{"compound": "Ba(OH)I·4H2O", "space_group": "P-1", "method": "r²SCAN+rVV10", "absolute value of the nuclear quadrupole coupling constant of iodine [MHz]": 81.3, "highest I NQR frequency [MHz]": 22.5}
{"compound": "Y5Pd4Ge6", "space_group": "Immm", "method": "r2SCAN", "plasma frequency ωp [eV]": 2.19, "r.m.s. Fermi speed [×10⁵ m/s]": 3.71, "λ × ρ0 [×10⁻¹⁶ Ω m²]": 43.5, "ħω_p,min [eV]": 1.57, "ωp,max [eV]": 3.00, "ρ0λ along the best axis [×10⁻¹⁶ Ω m²]": 26.8}
{"compound": "Mg-Zr compound MgZr2", "space_group": "R-3m, No. 166", "method": "r2SCAN", "interband part of Im ε(ω) at a photon energy of 0.5 eV": 24, "interband part of Im ε(ω) at a photon energy of 0.75 eV": 50, "interband part of Im ε(ω) at a photon energy of 1 eV": 47, "interband part of Im ε(ω) at a photon energy of 1.25 eV": 39, "interband part of Im ε(ω) at a photon energy of 1.5 eV": 35, "interband part of Im ε(ω) at a photon energy of 2 eV": 24}
{"compound": "Ba-Ca-Mg compound Ba2CaMg9", "space_group": "R-3m, No. 166", "method": "r2SCAN", "remark": "metallic, and in good metals electrons carry most of the heat", "B/G": 2.24, "longitudinal sound velocity vL [km s⁻¹]": 4.17, "S-wave velocity VS [km s⁻¹]": 2.21, "mean acoustic wave velocity [km s⁻¹]": 2.47, "Debye temperature [K]": 236, "κL,min [W/(m K)]": 0.49}
{"compound": "C26H37ClO6SSi", "space_group": "P1, No. 1", "method": "HSE06", "calculated smallest valence-to-conduction band separation at the same k-point [eV]": 3.76, "calculated fundamental gap including spin–orbit effects [eV]": 3.72}
{"compound": "Ba-Pd-Bi compound Ba2Pd5Bi3", "space_group": "Ibam, No. 72", "method": "r²SCAN+rVV10", "electronic density of states N(EF) with SO coupling [per eV per atom]": 0.65}
{"compound": "titanium molybdenum carbide (Ti2MoC3)", "space_group": "Pnma, No. 62", "method": "r2SCAN", "L* value": 71, "CIE a*": 1, "b* value": -5, "CIE 1976 a,b chroma": 6}
{"compound": "lithium copper iodide (LiCuI2)", "space_group": "I-42d, No. 122", "method": "r²SCAN+rVV10", "me* (DOS) [mₑ]": 0.28, "Nc at room temperature [per cm³]": 3.7e+18, "energy separation to the next conduction band [eV]": 0.41, "mh [mₑ]": 1.6, "density of states effective mass of holes [mₑ]": 2.3, "valence band effective density of states Nv at room temperature [per cm³]": 9e+19}